First-principles data

AlAu2La2(101) surface (space group No. 127), 10.8 Å thick film
functional: DFT-HSE06
workfunction: 2.81 eV

MnTiO4(001) surface (space group No. 13), 9.7 Å thick film
functional: PBEsol+U
remark: not the ground state; doubtful: it includes the strain energy of another functional's geometry
surface energy γ: 1.60 J/m²

AuPt2Sr6(11-20) surface (space group No. 162), 3.7 Å thick film
functional: HISS
remark: doubtful: it includes the strain energy of another functional's geometry
surface energy γ: 0.61 J/m²

In4AsSb3 (space group I-42m), neutral In-on-As antisite, 32-atom cell
functional: SG4
calculated energy separation between the highest filled and lowest empty states: 0.000 eV

La4PSe3 (space group No. 139)
functional: DFT-PBEsol
V/N: 27.1 A^3/atom

W2SSeTe2 (space group P3m1), neutral S vacancy, 24-atom cell
functional: HLE16
calculated energy separation between the highest filled and lowest empty states: 0.000 eV

Al8Cu3Ag2(110) surface (space group No. 65), 20.5 Å thick film
functional: OFR2
calculated bandgap: 0.00 eV

Ge, molybdenum substitutional (Mo_Ge), 1-in-54 replacement
functional: DFT-r2SCAN
calculated maximum bandgap in the neighbourhood of the Fermi energy: 0.354 eV
calculated energy separation between the highest filled and lowest empty states: 0.354 eV

Ga5Sc4Ca(110) surface (space group No. 123), 4.8 Å thick film
functional: r2SCAN+D3(BJ)
density of states within about 0.2 eV of the Fermi energy: 0.598 states/eV per atom

AlSc3Y2N6 (space group No. 6), nitrogen-site carbon (C_N) (site 1 of 6), 1-in-12 replacement
functional: DFT-r2SCAN
unit-cell edge length a: 5.638 Å
b: 3.250 Å
unit-cell parameter c: 7.923 Å
average nearest-neighbor distance at the 6-coordinate dopant site: 2.270 Å
change in average atomic volume: 1.065 %

AlAu2Ag4Cu2 (space group No. 8)
functional: DFT-HSE06
ΔE_f: -0.07 eV atom⁻¹

SnMgO3(11-20) surface (space group No. 161), 7.9 Å thick film
functional: rigid-ion Morse (force field)
surface energy γ: 2.00 J/m²

HfZr3S8 (space group P2/m), Se substituting for S (site 2 of 4), 1 in 24
functional: r2SCAN+D3(BJ)-ATM+SOC
calculated maximum bandgap in the neighbourhood of the Fermi energy: 1.141 eV
calculated energy separation between the highest filled and lowest empty states: 1.141 eV

Sr2SiF8 (space group No. 12)
functional: DFT-HSE06
calculated bandgap: 8.86 eV

GaAgV4C2(11-20) surface (space group No. 187), 4.3 Å thick film
functional: WC
remark: doubtful: it includes the strain energy of another functional's geometry
surface energy γ: 2.77 J/m²

In6Co4Ca (space group No. 121)
functional: HISS
density of states within about 0.4 eV of the Fermi energy: 0.275 states/eV per atom
spin polarization near E_F: -26.90 %
max. atomic spin moment m_s: 1.800 μ_B

FeLaSi3(100) surface (space group No. 107), 4.1 Å thick film
functional: PBEsol+DMFT
largest long-lived d-shell local moment in the paramagnetic state: 1.953 μ_B
max. instantaneous d moment: 2.356 μ_B
quasi-particle mass in units of the bare band mass: 3.539

InTi, (001)-oriented film, ~10 Å slab cut parallel to the {10-10} planes of the hexagonal parent structure
functional: PBEsol+DMFT
largest long-lived d-shell local moment in the paramagnetic state: 0.641 μ_B
max. instantaneous d moment: 1.755 μ_B
quasi-particle mass in units of the bare band mass: 1.545

PdSc2Mg2(110) surface (space group No. 139), 6.9 Å thick film
functional: DFT-PBEsol
workfunction: 3.44 eV

In3Cu4ScO8 (space group No. 10), neutral antisite scandium on the copper sublattice (Sc_Cu) (site 2 of 2), 32-atom simulation cell
functional: DFT-PBEsol
calculated maximum bandgap in the neighbourhood of the Fermi energy: 0.588 eV
calculated energy separation between the highest filled and lowest empty states: 0.000 eV

CrSiTe3 (space group No. 148), silicon-site boron (B_Si), 1-in-6 replacement
functional: rev-vdW-DF2
energy of substitution: 0.55 eV

V3Mo2Ru (space group P4/mmm), Ni substituting for Ru, 1 in 4
functional: DFT-r2SCAN
density of states within about 0.4 eV of the Fermi energy: 0.769 states/eV per atom

Al3AgLa12 (space group No. 123), aluminum-site gallium (Ga_Al) (site 2 of 2), 1-in-6 replacement
functional: DFT-r2SCAN
density of states within about 0.4 eV of the Fermi energy: 1.183 states/eV per atom

tetragonal GeP (space group No. 107), neutral germanium vacancy (V_Ge), 32-atom simulation cell
functional: DFT-r2SCAN
density of states within about 0.4 eV of the Fermi energy: 0.245 states/eV per atom